Compound; Symmetry; Case; Functional; Remark; Result
cubic Y2O3; Ia-3; Ca on Y's site next to Hf on Y's site, in its lowest form at each charge; DD-r²SCAN; "the supercell may bias an open shell's anisotropy; not checked against measurements"; "minimum dE_f/dε over defect orientations for biaxial tensile strain in the (001) plane, q = +1, E_F at the VBM 33 meV/%; max. slope of formation energy vs. (001) biaxial tensile strain across orientational variants of the defect, q = +1, E_F = VBM 55 meV/%; strain sensitivity of the defect formation energy under [110] uniaxial tensile stress, signed minimum over orientations (q = +1, Fermi level at VBM) -5 meV/%; max ∂E_form/∂ε for [110] uniaxial stress, tension positive, maximum taken over orientations, charge state q = +1, ε_F = VBM 49 meV/%"
rhombohedral perovskite AlLaO3; -; chromium substitutional on aluminum, most stable geometry for each charge state; r2SCAN meta-GGA; "rough, as the host's stress is far from linear; the supercell may bias an open shell's anisotropy; not checked against measurements"; "slope of the defect formation energy versus biaxial strain in the (001) plane (tensile positive) for charge state 0 -96 meV/%; strain derivative of the defect formation energy under uniaxial tension along [100], charge state 0 -21 meV/%"
bixbyite In2O3; Ia-3, no. 206; indium vacancy adjacent to a magnesium substitutional on indium, most stable geometry for each charge state; r2SCAN meta-GGA; "the supercell may bias an open shell's anisotropy; not checked against measurements"; "(dE_f/dε_∥)_min over orientations, (001) biaxial strain, tension positive, q = 0 -16 meV/%; (dE_f/dε_∥)_max over orientations, (001) biaxial strain, tension positive, q = 0 50 meV/%; strain sensitivity of the defect formation energy under [110] uniaxial tensile stress, signed minimum over orientations (q = 0) -46 meV/%; highest slope of formation energy vs. tensile strain among defect orientations, uniaxial stress along [110], charge 0 35 meV/%"
periclase (MgO); -; titanium substitutional on magnesium adjacent to a gallium substitutional on magnesium, most stable geometry for each charge state; HSE06 hybrid DFT; "the pair may not be bound; the supercell may bias an open shell's anisotropy; not checked against measurements"; "minimum dE_f/dε over defect orientations for biaxial tensile strain in the (001) plane, q = +2, E_F at the VBM -67 meV/%; max. slope of formation energy vs. (001) biaxial tensile strain across orientational variants of the defect, q = +2, E_F = VBM -31 meV/%; strain sensitivity of the defect formation energy under [110] uniaxial tensile stress, signed minimum over orientations (q = +2, Fermi level at VBM) -35 meV/%; max ∂E_form/∂ε for [110] uniaxial stress, tension positive, maximum taken over orientations, charge state q = +2, ε_F = VBM -15 meV/%"
low quartz (O2Si); -; sulfur substitutional on oxygen adjacent to a hafnium substitutional on silicon, most stable geometry for each charge state; HSE06 hybrid DFT; "the supercell may bias an open shell's anisotropy; not checked against measurements"; "slope of defect formation energy vs. (001) biaxial tensile strain, charge state +1, Fermi level at VBM -84 meV/%; strain sensitivity of the defect formation energy under [100] uniaxial tensile stress, signed minimum over orientations (q = +1, Fermi level at VBM) -86 meV/%; max ∂E_form/∂ε for [100] uniaxial stress, tension positive, maximum taken over orientations, charge state q = +1, ε_F = VBM 47 meV/%"
ferroelectric orthorhombic HfO2; -; titanium substitutional on hafnium adjacent to an aluminum substitutional on hafnium, most stable geometry for each charge state; HSE06 hybrid DFT; "the pair may not be bound; the supercell may bias an open shell's anisotropy; not checked against measurements"; "slope of defect formation energy vs. (001) biaxial tensile strain, charge state -3, Fermi level at VBM -70 meV/%; ∂E_form/∂ε for [100] uniaxial loading with free lateral relaxation, tensile strain positive, charge -3, Fermi energy at the VBM -3 meV/%"
alpha-Al2O3; R-3c, no. 167; technetium substitutional on aluminum, most stable geometry for each charge state; DD-r²SCAN; "the supercell may bias an open shell's anisotropy; not checked against measurements"; "slope of the defect formation energy versus biaxial strain in the (001) plane (tensile positive) for charge state 0 -212 meV/%; strain sensitivity of the defect formation energy under [100] uniaxial tensile stress, signed minimum over orientations (q = 0) -82 meV/%; highest slope of formation energy vs. tensile strain among defect orientations, uniaxial stress along [100], charge 0 -63 meV/%"
monoclinic O2Zr; P2_1/c, no. 14; gallium substitutional on zirconium adjacent to a carbon substitutional on oxygen, most stable geometry for each charge state; DD-r²SCAN; "the supercell may bias an open shell's anisotropy; not checked against measurements"; "slope of defect formation energy vs. (001) biaxial tensile strain, charge state +2, Fermi level at VBM -143 meV/%; ∂E_form/∂ε for [100] uniaxial loading with free lateral relaxation, tensile strain positive, charge +2, Fermi energy at the VBM -50 meV/%"
β-Ga2O3; C2/m; Ca on Ga's site next to Li on Ga's site, in its lowest form at each charge; r2SCAN meta-GGA; "the supercell may bias an open shell's anisotropy; not checked against measurements"; "slope of defect formation energy vs. (001) biaxial tensile strain, charge state -2, Fermi level at VBM -267 meV/%; ∂E_form/∂ε for [100] uniaxial loading with free lateral relaxation, tensile strain positive, charge -2, Fermi energy at the VBM -64 meV/%"
HfZrO4; Pc; C on O's site next to La on Zr's site, an ordered alloy, in its lowest form at each charge; DD-r²SCAN; "the supercell may bias an open shell's anisotropy; not checked against measurements"; "slope of the defect formation energy versus biaxial strain in the (001) plane (tensile positive) for charge state 0 -246 meV/%; strain derivative of the defect formation energy under uniaxial tension along [100], charge state 0 -97 meV/%"